compound & space group & method & atomic volume [Å^3/atom] \\
\hline
ordered Sn₀.₁₂₅Si₀.₈₇₅ & P4̄3m, No. 215 & DFT (LDA) & 21.4 \\